{"formula": "Ca2MgCuSb4", "sg": "P-4m2", "case": "wavelength: 633, thickness: 10", "xc": "PBEsol, for the best-conducting or the mean polarisation", "remark": "above a zero of ε1 at 2.05 eV that is too damped to count", "lowest plasmon energy for the electric field along the most conductive direction or averaged over directions [eV]": 14.20}
{"formula": "AcBiBr", "sg": "Cmcm", "xc": "r2SCAN+rVV10, for the best-conducting or the mean polarisation", "lowest plasmon energy for the electric field along the most conductive direction or averaged over directions [eV]": 11.25}
{"formula": "anti-CdI2-type Ti2O", "xc": "r2SCAN+rVV10, for the best-conducting or the mean polarisation", "lowest plasmon energy for the electric field along the most conductive direction or averaged over directions [eV]": 6.78}
{"formula": "Na2Li3Hg2Bi5", "sg": "I4mm, no. 107", "xc": "r2SCAN+rVV10, for the best-conducting or the mean polarisation", "lowest plasmon energy for the electric field along the most conductive direction or averaged over directions [eV]": 11.57}
{"formula": "YTe", "sg": "P63/mmc", "xc": "r2SCAN, for the best-conducting or the mean polarisation", "lowest plasmon energy for the electric field along the most conductive direction or averaged over directions [eV]": 16.06}
{"formula": "CaAu2Si2", "sg": "I4/mmm, no. 139", "xc": "r2SCAN, for the best-conducting or the mean polarisation", "lowest plasmon energy for the electric field along the most conductive direction or averaged over directions [eV]": 14.69}
{"formula": "CaMgGa6B2", "sg": "P3m1, no. 156", "xc": "r2SCAN, for the best-conducting or the mean polarisation", "lowest plasmon energy for the electric field along the most conductive direction or averaged over directions [eV]": 14.21}
{"formula": "Ca2ZnSiI", "sg": "R3m, no. 160", "xc": "r2SCAN+rVV10, for the best-conducting or the mean polarisation", "lowest plasmon energy for the electric field along the most conductive direction or averaged over directions [eV]": 14.31}
{"formula": "ThSb2", "sg": "P4/nmm, no. 129", "xc": "r2SCAN+rVV10, for the best-conducting or the mean polarisation", "lowest plasmon energy for the electric field along the most conductive direction or averaged over directions [eV]": 15.25}
{"formula": "MgAg6Sn", "sg": "Fm-3m, no. 225", "xc": "r2SCAN, for the best-conducting or the mean polarisation", "lowest plasmon energy for the electric field along the most conductive direction or averaged over directions [eV]": 8.71}
{"formula": "Sn2As12P7", "sg": "P-3, no. 147", "case": "wavelength: 633, thickness: 10", "xc": "r2SCAN, for the best-conducting or the mean polarisation", "remark": "above a zero of ε1 at 0.77 eV that is too damped to count", "lowest plasmon energy for the electric field along the most conductive direction or averaged over directions [eV]": 18.82}
{"formula": "Li3Mg2Pd3Ge3", "sg": "P3m1, no. 156", "case": "wavelength: 532, thickness: 10", "xc": "PBEsol, for the best-conducting or the mean polarisation", "lowest plasmon energy for the electric field along the most conductive direction or averaged over directions [eV]": 2.48}